Computed values

According to r²SCAN+rVV10, the band of the antisymmetric Al-F stretch of F bonded to two Al (mixed with the motion of the slab's own bonds; skeletal bend at Al bonded to three F and three O; the lower in wavenumber of 2 such; 8 modes per cell) on fluorinated α-Al2O3(0001), with 15.3 bridging F per nm² (1.4 nm² cell) (remark: less sure, as it couples to atoms that were held) has a relative contribution of the named vibration to the band of 54 %.
At the r²SCAN+rVV10 level, the band of the rock of CH3 bonded to Si (mixed with the wag of SiH2 bonded to C and Si; the higher in wavenumber of 2 such; 2 modes per cell) at the reacting site before the step SiH2CH3* → SiH* + CH4(g) (at two bonded surface atoms (Si-SiH2CH3 and Si-H)) on otherwise H-covered Si(110) (1.3 nm² cell) shows a relative contribution of the named vibration to the band of 59 %.
According to r²SCAN+rVV10, the band of the Hf-N stretch of N bonded to two C and Hf (mixed with the skeletal bend at N bonded to two C and Hf; one mode per cell) at the reacting site after the step O-H* + O-Hf(C5H5)(NMe2)2* → (O)2Hf(C5H5)(NMe2)* + HNMe2 (earlier: HfCp(NMe2)3 binds at O-H and loses NMe2 as HNMe2) on a-SiO2 surface at a coverage of 4.1 OH/nm² (1.5 nm² cell) (remark: one small patch, and a learned potential made the glass; the product may have lower forms; less sure, as it couples to atoms that were held) has a relative contribution of the named vibration to the band of 40 %.
At the r²SCAN+rVV10 level, the band of the Hf-O stretch of OH bonded to Hf (mixed with the torsion of OH bonded to Hf; 2 modes per cell) at the reacting site before the step O-H* + HfI4 → O-HfI3* + HI on OH-covered monoclinic HfO2(-111) (2.3 terminal OH nm⁻², 2.3 bridging OH nm⁻²) (1.3 nm² cell) (remark: less sure, as it couples to atoms that were held) shows a relative contribution of the named vibration to the band of 71 %.
At the r²SCAN+rVV10 level, the band of the wag of NH2 bonded to Al (mixed with the torsion of NH2 bonded to Al; 5 modes per cell) at the reacting site before the step N-H* + HfCl4 → N-HfCl3* + HCl on saturated AlN(10-10) with one Al–NH2 bond per topmost Al and one N–H bond per topmost N (0.9 nm² cell) (remark: less sure, as it couples to atoms that were held) shows a relative contribution of the named vibration to the band of 58 %.
According to r²SCAN+rVV10, the band of the antisymmetric deformation of CH3 bonded to N (mixed with the antisymmetric deformation of CH3 bonded to C; scissor of CH2 bonded to C and N; 6 modes per cell) at the reacting site after the step N-H* + Hf(NEtMe)4 → N-Hf(NEtMe)3* + HNEtMe on β-Si3N4(0001) functionalized with NH2 at 6.0/nm² and NH at 6.0/nm² (1.5 nm² cell) (remark: the product may have lower forms) has a relative contribution of the named vibration to the band of 58 %.
According to r²SCAN+rVV10, the band of the bend of H bonded to Ge and Si (the higher in wavenumber of 2 such; one mode per cell) at the reacting site after the step SiH3* → SiH* + H2(g) (at two bonded surface atoms (Ge-SiH3 and Ge-H)) on otherwise H-passivated (110) surface of Ge (1.4 nm² cell) (remark: the product may have lower forms) has a relative contribution of the named vibration to the band of 71 %.
According to r²SCAN+rVV10, the band of the skeletal bend at C bonded to As and three C (mixed with the bend of AsH bonded to Al and C; bend of AsH bonded to three Al; the 2nd highest in wavenumber of 3 such; one mode per cell) at the reacting site after the step AsH2C(CH3)3(g) → AsHC(CH3)3* + H* (at two bonded surface atoms (bare Al and bare As)) on clean AlAs(110) (1.4 nm² cell) (remark: the product may have lower forms) has a relative contribution of the named vibration to the band of 32 %.
At the r²SCAN+rVV10 level, the band of the torsion of OH bonded to Ga (the 2nd highest in wavenumber of 4 such; 2 modes per cell) on GaN(0001), with OH on three in four of the top Ga atoms and H2O on the rest (1.0 nm² cell) (remark: the slab has an unscreened polarization field) shows a relative contribution of the named vibration to the band of 74 %.
According to r²SCAN+rVV10, the band of the symmetric Hf-Cl stretch of Cl bonded to Hf (one mode per cell) at the reacting site after the step O-H* + HfCl4 → O-HfCl3* + HCl on In2O3(111) (bixbyite, hydroxylated, 3.4 bridging OH/nm²) (1.8 nm² cell) (remark: the product may have lower forms; less sure, as it couples to atoms that were held) has a relative contribution of the named vibration to the band of 55 %.
At the r²SCAN+rVV10 level, the band of the rock of SiH2 bonded to Si (mixed with the wag of SiH2 bonded to Si; one mode per cell) at the reacting site after the step Si2H6(g) → Si2H5* + H* (at the two atoms of one dimer (bare Si and bare Si)) on clean Si0.75Ge0.25(001)-2×1 (2.4 nm² cell) (remark: the product may have lower forms) shows a relative contribution of the named vibration to the band of 45 %.
According to r²SCAN+rVV10, the band of the rock of CH3 bonded to N (mixed with the antisymmetric N-C stretch of CH3 bonded to N; the 3rd highest in wavenumber of 4 such; 2 modes per cell) at the reacting site after the step Hf(NMe2)4 → Hf(NMe2)3* + NMe2* on clean Ru(0001) (1.0 nm² cell) (remark: the product may have lower forms) has a relative contribution of the named vibration to the band of 56 %.